First-principles data

SnPtS2TeSe in C2/m, +2.4% uniaxial strain along [010], other dimensions held; rVV10 (remark: without LO-TO splitting); highest Γ-point phonon frequency 280 cm^-1
rhombohedral Al4TiIr2 in R-3m, no. 166; r²SCAN (remark: without LO-TO splitting); highest Γ-point phonon frequency 394 cm^-1
tetragonal RhIrSrB2 in I-4m2, no. 119; GGA-PBEsol (remark: without LO-TO splitting); highest Γ-point phonon frequency 572 cm^-1
orthorhombic AlIn3P2Sb2 in Pmm2, no. 25; r²SCAN (remark: without LO-TO splitting); highest Γ-point phonon frequency 357 cm^-1
NiAs-type TiSe in P63/mmc, +1% biaxial strain in the (11-20) plane; r²SCAN (remark: without LO-TO splitting); highest Γ-point phonon frequency 258 cm^-1
cubic Co4RhTa in F-43m, no. 216; r²SCAN (remark: without LO-TO splitting); highest Γ-point phonon frequency 352 cm^-1
rhombohedral Sn4GeSi3 in R3m, no. 160, strained +6.75% in shear between [1-100] and [0001]; SevenNet-l3i5 (machine-learned potential) (remark: without LO-TO splitting); highest Γ-point phonon frequency 400 cm^-1
Hg4S2SeTe in Amm2, on the lattice of Cd4S2SeTe; PET-OMat-S+D3(BJ) (machine-learned potential) (remark: without LO-TO splitting); highest Γ-point phonon frequency 255 cm^-1